According to r2SCAN, a (1 1 0)-oriented FeZn2 surface [I4/mmm, tetragonal] (5.5 Å film) (remark: doubtful) has a DOS spin polarization near EF of -46.49 %. At the r2SCAN level, Co-site Fe (Fe_Co) (4-fold site) in AsCo6MgP3 [P-6m2, hexagonal] (1 in 18) shows a DOS spin polarization near EF of -2.24 % and a maximum local spin moment of 0.964 μ_B. At the r2SCAN+rVV10 level, the (100) surface of FePt3Ga [C2/c] (6.5 Å film) (remark: doubtful) shows a DOS spin polarization near EF of -11.97 %. According to PBEsol, a (0 0 1)-oriented Au8Ni surface [I4/mmm, tetragonal] (4.0 Å film) has a DOS spin polarization near EF of -53.79 % and a maximum local spin moment of 0.504 μ_B. At the r2SCAN level, a (1 0 1)-oriented CaMnSb2 surface [P4/nmm, tetragonal] (4.0 Å film) (remark: not the ground state; doubtful) shows a DOS spin polarization near EF of 16.92 %. According to HSE06, the (010) surface of CoCu7 [P21/m] (3.7 Å film) (remark: doubtful) has a DOS spin polarization near EF of 13.83 %. At the vdW-DF2 level, a (1 0 0)-oriented AuMnZn2 surface [I-4m2, tetragonal] (6.0 Å film) (remark: doubtful) shows a DOS spin polarization near EF of -27.71 %. According to r2SCAN, Sr2FeNiO6 [Fm-3m] (remark: doubtful) has a DOS spin polarization near EF of -15.40 %. At the HISS level, a film with its surfaces parallel to the (111) planes of Ir3Rh (about 9 Å thick, with Fe for the outermost Rh) shows a DOS spin polarization near EF of -5.50 % and a maximum local spin moment of 3.787 μ_B. At the PBEsol level, a (1 0 0)-oriented BCr surface [Cmcm, orthorhombic] (7.2 Å film) shows a DOS spin polarization near EF of -7.49 % and a maximum local spin moment of 0.741 μ_B. According to r2SCAN, Ti-site Cr (Cr_Ti) in CaO4Ti2 [Cmcm, orthorhombic] (1 in 12) has a DOS spin polarization near EF of -11.94 %, a net spin magnetization integrated over the cell of 2.041 μ_B and a maximum local spin moment of 2.456 μ_B. According to optB86b-vdW, Cu-site Co (Co_Cu) in CuPd7 [Fm-3m, cubic] (1 in 4) has a DOS spin polarization near EF of -13.34 % and a maximum local spin moment of 2.159 μ_B. According to PBEsol, a (11-20)-oriented PtU surface [R-3m, rhombohedral] (4.3 Å film) has a DOS spin polarization near EF of 43.76 %. At the optPBE-vdW level, the (10-11) surface of U2PN2 [P-3m1] (8.7 Å film) shows a DOS spin polarization near EF of 64.95 % and a maximum local spin moment of 1.720 μ_B. According to PBEsol, Co-site Al (Al_Co) (site 3 of 3) in Co3O6Te [R3, rhombohedral] (1 in 12) (remark: not the ground state; doubtful) has a DOS spin polarization near EF of -71.08 %, a net spin magnetization integrated over the cell of 32.15 μ_B and a maximum local spin moment of 2.526 μ_B. According to r2SCAN, Os substituting for Fe in MnFePt4Ga2 [P4/mmm] (1 in 4) has a DOS spin polarization near EF of -19.78 % and a maximum local spin moment of 4.093 μ_B. According to r2SCAN, Sc-site Hf (Hf_Sc) in CoInIrSc [F-43m, cubic] (1 in 8) (remark: doubtful) has a DOS spin polarization near EF of -8.28 %, a net spin magnetization integrated over the cell of 4.617 μ_B and a maximum local spin moment of 1.184 μ_B. According to r2SCAN, Pt-site Co (Co_Pt) (next to 6 Pt and 6 Rh) in Pt7Rh2 [P-31m, trigonal] (1 in 21) has a DOS spin polarization near EF of -4.76 % and a maximum local spin moment of 2.343 μ_B. At the r2SCAN+D3(BJ)-ATM level, S substituting for O (next to 1 Nb and 2 V) in VNbO4 [I-4m2] (1 in 20) shows a DOS spin polarization near EF of 86.71 %, a net spin magnetization integrated over the cell of 9.758 μ_B and a maximum local spin moment of 1.576 μ_B. At the HSE06 level, fluorite O2Pu (remark: doubtful) shows a DOS spin polarization near EF of 100 %. According to PBEsol, K substituting for Ba in Ba2CdReO6 [Fm-3m] (1 in 8) (remark: doubtful: the smearing may have much effect on the result) has a DOS spin polarization near EF of 34.66 %, a net spin magnetization integrated over the cell of 2.714 μ_B and a maximum local spin moment of 0.330 μ_B. According to r2SCAN, a (1 1 0)-oriented AgCoCu4 surface [P4mm, tetragonal] (7.3 Å film) (remark: doubtful) has a DOS spin polarization near EF of -17.24 %. According to r2SCAN, Mg-site Ru (Ru_Mg) in spinel MgO4V2 [Fd-3m, cubic] (1 in 4) (remark: not the ground state) has a DOS spin polarization near EF of 86.85 %, a net spin magnetization integrated over the cell of 18 μ_B and a maximum local spin moment of 1.664 μ_B. At the PBEsol level, the (110) surface of EuHg [Pm-3m] (13.4 Å film) shows a DOS spin polarization near EF of 58.83 % and a maximum local spin moment of 6.911 μ_B. At the PBEsol level, the (110) surface of FeRhPd [P4/nmm] (3.8 Å film) shows a DOS spin polarization near EF of -19.78 % and a maximum local spin moment of 3.120 μ_B. According to SOGGA, a film with its surfaces parallel to the (0001) planes of NiPd3 (about 9 Å thick, with Pt for the outermost Pd) has a DOS spin polarization near EF of -58.41 % and a maximum local spin moment of 0.915 μ_B. According to optB88-vdW, Heusler Co2FeGe [Fm-3m, cubic] (remark: doubtful) has a DOS spin polarization near EF of -67.28 %. According to PBEsol, a (1 1 0)-oriented CoFe2MnNi2 surface [P4/mmm, tetragonal] (6.9 Å film) has a DOS spin polarization near EF of -43.25 %. At the r2SCAN+rVV10 level, vanadium-site Co (Co_V) in RhV [P4/mmm, tetragonal] (1 in 16) shows a DOS spin polarization near EF of 2.59 % and a maximum local spin moment of 1.649 μ_B. At the HSE06 level, the (110) surface of ScTi4In5 [P4/mmm] (8.5 Å film) (remark: doubtful) shows a DOS spin polarization near EF of 0.03 % and a maximum local spin moment of 1.199 μ_B. According to PBEsol, a (0001)-oriented MnNi9Pt2 surface [P-3m1, trigonal] (18.6 Å film) (remark: doubtful) has a DOS spin polarization near EF of -56.58 %. According to PBEsol, Pd-site Ag (Ag_Pd) in Cu3Ni4Pd [P2/c, monoclinic] (1 in 4) (remark: doubtful: the average over energy may be far from the value at the Fermi level itself, and can even change the other way) has a DOS spin polarization near EF of -40.49 %.